DFT results

Compound & Space group & System & Method & net spin moment [μB/atom] \\
\hline
(100)-oriented monoclinic Fe$_{2}$InSb surface & P2$_{1}$, #4 & 10.0 Å thin film & DFT (PBEsol) & 1.1 \\